Formula, Space group, System, Method, Result
gallium phosphate(100) slab, I-4, 9.9 Å thick, SCAN, valence band maximum below the vacuum level 8.9 eV
tantalum pentoxide, -, "(010) surface slab, ca. 13 Å thick", DFT-PBEsol, electron affinity 4.8 eV